[r²SCAN on HSE06 geometries] AlN (aluminum nitride), B dopant on an Al site next to a Ca dopant on an Al site, charge 0, spin 1/2, about Cs symmetry, nucleus: N with 4 Al at 1.87 to 1.89 Å, 2.9 Å from the atom with the most spin, mean of 2 alike (remark: in a test radical the isotropic part was over 25% off the all-electron value): isotropic part of the nitrogen-14 hyperfine tensor = 4.68 MHz, axial part b of the ¹⁴N hyperfine interaction (A∥ = a_iso + 2b) = 2.80 MHz